Task: estimate the r2SCAN meta-GGA result for substitutional Li on the Na site in double perovskite LaMgNaTeO6 (1 in 4).
Answer: substitution energy 0.23 eV